Calculated properties

We ran r2SCAN on HSE06 geometries on the complex formed by an interstitial vanadium atom and a substitutional Au atom in c-Si (charge +2, spin 1, about C2v symmetry, nucleus: Si with 3 Si at 2.35 to 2.39 Å, 1 V at 2.45 Å and 1 Au at 2.48 Å, 2.45 Å from the atom with the most spin, mean of 2 alike) (remark: the isotropic part lacks core polarization) and found that its Si-29 contact hyperfine constant is 40.7 MHz and its b(²⁹Si) (A∥ = a + 2b) is 6.68 MHz. When an O atom (bonded to 1 In and 2 Ga; 3.27 Å from the defect) at interstitial H (charge -1; as a hydroxyl; nearest metals Zn at 2.4 Å, Ga at 2.4 Å, Zn at 2.4 Å, Zn at 2.7 Å and Ga at 3.1 Å) in amorphous In-Ga-Zn oxide (In:Ga:Zn = 2:1:3) is calculated with r²SCAN (remark: such values missed their lab check; a learned potential made the glass; it may ionize in a larger cell; metals trap two of the electrons, and in HSE06 such forms are almost never as stable as charge +1), the C_Q (e²qQ/h) of ¹⁷O is 4.70 MHz and the asymmetry parameter η of the electric field gradient tensor is 0.57. When Pt_i in 4H-SiC (4H polytype, charge -1, spin 1/2, about C1 symmetry, nucleus: Si with 4 C at 1.84 to 1.89 Å, 2.98 Å from the atom with the most spin) is calculated with HSE06 (remark: rough, as it's sensitive to the k-mesh; the isotropic part lacks core polarization), the ²⁹Si HFC Axx (principal value of smallest magnitude) is -19.5 MHz, the middle principal silicon-29 HFC value by magnitude is -19.6 MHz and the ²⁹Si principal hyperfine coupling constant of largest magnitude is -24.3 MHz. When the elementary step CH3CH2OH* → CH3CHOH* + H* on PF3-covered Mo(110) with 3.6 preadsorbed PF3 per nm² (1.12 nm² cell) is calculated with harmonic transition-state theory on rev-vdW-DF2 (remark: this method missed its lab check on clean surfaces' barriers; any barrier to entering the layer is left out), the log₁₀ of the reaction probability per gas-surface collision at 300 °C, without blocking by the layer is -0.1. When the aqueous [TiCl4(H2O)2]⁰/⁻ redox couple is calculated with ωB97M-V/C-PCM//B3LYP-D4 with no outer waters and a literature proton hydration energy (remark: the same calculation in ωB97M-V/SMD missed its lab check), the standard reduction potential vs. SHE is 1.00 V. When V_ZrV_Si in Zr2Si in I4/mcm is calculated with RPBE (remark: not checked against measurements; its lowest form is 2 × Si vacancy plus Si on Zr's site), the Eb for 2 × Si vacancy and Si on Zr's site (isolated defects minus complex) is 1.63 eV. We ran r2SCAN+rVV10 on the reaction Hf-O + H2 → Hf-H + H-O of one molecule with one Hf-O bond in a-HfAl2O5 (lowest found in a search over such bonds) (remark: barely checked against measurements; a learned potential made the glass; probably about 0.2 eV too low, to judge by coupled cluster on molecules; the search is unsure in glasses with a metal; the attacked bond doesn't fully break) and found that its ETS (vs. free gas + empty glass) is 1.30 eV. We ran r2SCAN+rVV10 on the reaction N-GaMe2* + N2H4 → N-GaMe(NHNH2)* + CH4 (co-reactant's ligand exchange; following N-H* + GaMe3 → N-GaMe2* + CH4; the grafted Ga is bonded to one N and one NH2 of the surface) on NH2/NH-terminated β-Si3N4(0001) (6.0 and 6.0 nm⁻², respectively) (1.50 nm² cell) and found that its final-state Ga–N bond length (new bond) is 1.96 Å and its final-state H–N bond length (new bond) is 1.03 Å. When the aqueous oxidation of the Ge-Ge bond of Ge(OGeH3)2(GeH3)-GeH3 (a cluster model of germanium under its native oxide) by HO2⁻ (3 further explicit waters, etchant at 1 mol/L, multistep oxidation) is calculated with ωB97M-V/SMD//B3LYP-D4 (remark: this method missed its lab check; the change with temperature is unreliable; ωB97M-V's barriers for Ge and SiGe are far above those from measured etch rates), the ΔG‡ at 80 °C (maximum rise in G from the reactants or any prior minimum) is 85.3 kJ/mol and the log₁₀(k_TST/s⁻¹) per bond (80 °C, [etchant] = 1 M) is 0.2. When Ni substituting for Al at the Σ5 (310)[001] symmetric tilt grain boundary in θ-CuAl2 (most stable site, one solute atom per 0.91 nm²) is calculated with r²SCAN, the nearest Al neighbor distance of the Ni solute is 2.35 Å, the nearest Cu neighbor distance of the Ni solute is 2.54 Å, the net Bader charge of the Ni solute is -2.38 e and the volume of the Voronoi polyhedron around the Ni solute is 12.2 Å3. We ran r2SCAN+rVV10 on a top Cu atom (originally bonded to 1 O) carrying 1 Cl and 2 PMe3 (the surface has 1 H on its O atoms) on unpassivated Cu2O(111) surface (1.24 nm² cell) (remark: a state may be metastable; its electronic state is in doubt) and found that its atoms-in-molecules (AIM) Bader charge of Cu is 0.43 e, its Σq_Bader over the ligands is -0.26 e, its outward relaxation of the Cu atom is 2.31 Å, its minimum Cu-surface bond length is 2.02 Å and its remaining surface coordination of the Cu atom, ligands excluded is 1. When the band of the O-H stretch of weakly hydrogen-bonded OH bonded to Si (the lower in wavenumber of 2 such; 2 modes per cell) at the reacting site after the step Zn-O-H* + HfCl4 → Zn-O-HfCl3* + HCl (earlier: ZnMe2 binds at O-H and loses Me as CH4, then H2O replaces the grafted group's Me with OH, releasing CH4) on hydroxylated α-cristobalite SiO2(101) (single silanols, 4.9 OH/nm²) (1.6 nm² cell) is calculated with r2SCAN+rVV10 (remark: such values missed their lab check in r2SCAN+rVV10; the product may have lower forms), the intensity-weighted average harmonic wavenumber is 3700 1/cm and the vibrational wavenumber in the harmonic approximation with hydrogen exchanged for deuterium is 2695 1/cm. When SiI2OCH(CH3)2* → SiIOCH(CH3)2* + I* on the Si/Ti-terminated C54-TiSi2(131) surface (lattice parameters a < b < c) is calculated with harmonic transition-state theory on RPBE//rev-vdW-DF2, the log10(kf/s⁻¹) at 200 °C is 12.2, the log10(kf/s⁻¹) at 300 °C is 12.3, the log10(kf/s⁻¹) at 400 °C is 12.3 and the log10 kb (s⁻¹ per site, unit coverages) at 300 °C is 1.7. We ran HSE06 on Ta_i in cubic Sc2O3 in Ia-3 (remark: a lower state may be missing; this method missed its lab check) and found that its most positive stable charge state is 5 e and its q_min (lowest stable charge state) is -1 e. We ran DD-r2SCAN on Te on O's site in α-Al2O3 in R-3c (net spin 1 μB at charge +1 and 0 μB at charge 0) and found that its ε(1+/0) − Ev is 4.71 eV and its Ec − ε(1+/0) is 5.44 eV. When Sn diffusion along the coincidence interface of Cu(111) with bcc Ta(110) (matched at 14:10 surface cells, rotated by 10.2°, Ta strained by 3.1% and -2.7%) is calculated with RPBE (remark: the same calculation in r2SCAN missed its lab check; an idealized interface), the energy of substitutional Sn above the most favourable Sn configuration there is 0.00 eV and the ΔE(Sn_Cu–V_Cu) vs. the lowest-energy Sn configuration there is 0.34 eV. We ran PBEsol on the band of the C-H stretch of CH2 bonded to C and two Ru (the lower in wavenumber of 2 such; 2 modes per cell) at the reacting site after the step Et* → CH2=CH2* + H* (earlier: Et is adsorbed alone) on clean Ru(0001) (1.0 nm² cell) (remark: such values missed their lab check in r2SCAN+rVV10; the product may have lower forms) and found that its intensity-weighted average harmonic wavenumber is 2287 1/cm. We ran r2SCAN on HSE06 geometries on Cu_Ge in tetragonal GeO2 (charge +1, spin 2, about C2v symmetry) (remark: not a gapped ground state in this method) and found that its N↑ − N↓ summed over all Cu atoms is 1.07 electrons, its N↑ − N↓ summed over all Ge atoms is -0.06 electrons and its N↑ − N↓ summed over all O atoms is 2.99 electrons. When the reactant complex of the gas-phase protolysis MoCl4 + H2O2 → Mo(OOH)Cl3 + HCl (triplet) is calculated with ωB97M-V//ωB97X-D3(BJ) (remark: not checked against measurements), the relative enthalpy at 298 K (vs. separated reactants) is -61.1 kJ/mol. When an O atom (bonded to 2 Ga and 1 Zn; 3.00 Å from the defect) at interstitial H (charge -1; as H on metal; nearest metals Ga at 1.6 Å, Zn at 2.1 Å, Ga at 2.3 Å, Ga at 2.9 Å and Ga at 3.1 Å) in non-crystalline Ga-Zn oxide of metal composition Ga:Zn = 2:1 is calculated with r²SCAN (remark: such values missed their lab check; a learned potential made the glass; usually not the lowest form at this charge; includes a lasting rearrangement of the glass), the C_Q (e²qQ/h) of ¹⁷O is 4.43 MHz and the asymmetry parameter η of the electric field gradient tensor is 0.29. We ran PBEsol on perovskite BaTiO3:Mg,W (1 Mg_Ti + 1 W_Ti per 8 f.u.) (lowest arrangement found, stress-free, space group Cm, pseudocubic axes a ≤ b ≤ c, single domain at 0 K and fixed strain) (remark: the same calculation in r2SCAN+rVV10 missed its lab check; the cell is polar, so this may be a frozen ferroelectric's response) and found that its minimum eigenvalue of the total (electronic + ionic) dielectric tensor is 36.1, its intermediate principal component of the diagonalized static dielectric tensor is 91.0 and its static relative permittivity εr (maximum principal value) is 112. We ran r2SCAN+rVV10 on the reaction Si-O + H2S → Si-SH + H-O of one molecule with one Si-O bond in carbon-doped oxide (SiCOH) with one CH3 for every three Si (amorphous Si30C10O55H30 model) (at one 1.63 Å bond picked for a low transition state, with the attacked Si bonded to 4 O, and the leaving O to 2 Si at an angle of 126° to the bond) (remark: not checked against measurements; the glass is a bond-switching model) and found that its pre-reactive complex energy relative to the separated reactants (free molecule and empty glass) is -0.44 eV. We ran HSE06 on r2SCAN geometries on an O atom (bonded to 2 Ga and 1 Zn; 3.13 Å from the defect) at an O vacancy (charge 0; the missing O was bonded to 3 Ga; nearest metals Ga at 1.5 Å, Ga at 1.5 Å, Ga at 2.4 Å, Ga at 2.9 Å and Ga at 3.3 Å) in amorphous Ga-Zn oxide (Ga:Zn = 5:1) (remark: such values missed their lab check; a learned potential made the glass) and found that its C_Q (e²qQ/h) of ¹⁷O is 6.51 MHz. When a Ga atom (bonded to 4 O; 3.03 Å from the defect) at an O vacancy holding two H (charge +2; as one H on metal and a hydroxyl; the missing O was bonded to 1 Ga and 3 Zn; nearest metals Zn at 1.7 Å, Zn at 2.0 Å, Zn at 2.9 Å, Ga at 3.0 Å and Zn at 3.1 Å) in non-crystalline Ga-Zn oxide of metal composition Ga:Zn = 1:2 is calculated with LAK on r2SCAN geometries (remark: such values missed their lab check; a learned potential made the glass; includes a lasting rearrangement of the glass), the ⁷¹Ga NMR quadrupolar coupling parameter C_Q is 16.4 MHz. We ran HISS on V_O near the orthorhombic HfO2(100)/amorphous SiO2 interface (0.3 Å into the orthorhombic HfO2 from interface 1) (remark: one site in one model; the same calculation in HSE06 missed its lab check) and found that its E(0/-1) − Ev, orthorhombic HfO2 is 5.74 eV and its E(-1/-2) − Ev, orthorhombic HfO2 is 5.87 eV. We ran r²SCAN on a Zn atom (bonded to 4 O; 3.04 Å from the defect) at interstitial H (charge +1; as a hydroxyl; nearest metals Ga at 2.5 Å, Zn at 2.6 Å, In at 3.0 Å, Zn at 3.0 Å and Zn at 3.1 Å) in amorphous oxide with a metal composition of In:Ga:Zn = 1:3:6 (remark: such values missed their lab check; a learned potential made the glass) and found that its ⁶⁷Zn NQCC (C_Q) is -24.0 MHz and its asymmetry parameter η of the electric field gradient tensor is 0.21. When Hf at the coincidence-site-lattice interface Ru(0001)/β-Si3N4(0001) (one solute atom per 1.58 nm², matched at 25:3 surface cells, rotated by 30°, Si3N4 strained by 2.6% and 2.6%) is calculated with r²SCAN (remark: this method missed its lab check; an idealized interface, with no sites tried inside the Si3N4; the fracture surfaces are metastable; includes a transfer of charge that parted faces wouldn't have), the change in ideal work of separation per segregant atom, Rice-Wang thermodynamic model, segregant on the Si3N4 fracture surface (negative if embrittling) is 0.35 eV and the change in work of separation per unit area, solute on the Si3N4 fracture surface is 0.04 J/m^2. When an O vacancy (charge 0; 0.2 Å into the Si0.5Ge0.5 from the interface; nearest its centre are Si at 1.4 Å, Si at 1.4 Å and O at 2.5 Å) in a stack of film of SiO2 on (001) Si0.5Ge0.5 fully strained to Si is calculated with PBEsol on HSE06 geometries (remark: atoms' shifts narrowly missed their lab check; one small model of the interface; the alloy is an ordered stand-in), the defect-induced Si 2p BE shift without final-state effects (mean of 2 atoms 1.4 Å from the defect center) is -0.10 eV, the O 1s ΔBE due to the defect (initial state, single atom, r = 2.5 Å from the defect centre) is 0.02 eV, the O 1s ΔBE due to the defect (initial state, single atom, r = 2.6 Å from the defect centre) is 0.00 eV, the O 1s ΔBE due to the defect (initial state, single atom, r = 3.1 Å from the defect centre) is 0.10 eV, the defect-induced Si 2p BE shift without final-state effects (mean of 2 atoms 3.2 Å from the defect center) is 0.07 eV and the defect-induced Ge 2p BE shift without final-state effects (mean of 2 atoms 3.2 Å from the defect center) is 0.05 eV. When Si on Hf's site next to Ta on Hf's site in monoclinic HfO2 in P21/c (in its lowest form at each charge) is calculated with HSE06 (remark: the supercell may bias an open shell's anisotropy; not checked against measurements), the lowest eigenvalue of the elastic dipole tensor in charge state 0 (positive for lattice expansion) is -8.5 eV, the intermediate principal elastic dipole component, charge 0 (sign convention: positive = expansive) is -0.8 eV and the highest principal component of the elastic dipole tensor, P_max (charge state 0, positive for expansion of the host) is 0.9 eV. We ran rev-vdW-DF2 on adsorbed CHC on Sc–Si-terminated ScSi(010) (lattice constants ordered c < a < b) and found that its minimum bond length from adsorbed-species carbon to surface silicon is 1.92 Å, its minimum bond length from adsorbed-species carbon to surface scandium is 2.29 Å, its internal C-C bond length of the adsorbate is 1.40 Å and its intramolecular C–H bond length of the adsorbed species is 1.10 Å. When As_i in ZnInGaO4 in R3m (ordered model, charge +3) is calculated with r²SCAN (remark: rough, as an atom is too loosely held to be harmonic), the longitudinal force constant ΦL(As–O) for the 3 O atoms nearest to As is 13.2 eV/Å² and the longitudinal force constant ΦL(As–Zn) for the 3 Zn atoms nearest to As is 5.1 eV/Å². When the vapor-phase oxidative addition (OA) step RuCl2(CO)2 + N2H4 → Ru(NH2)2Cl2(CO)2 is calculated with ωB97X-D3(BJ), the Hirshfeld charge of the ruthenium atom in the product is 0.51 e.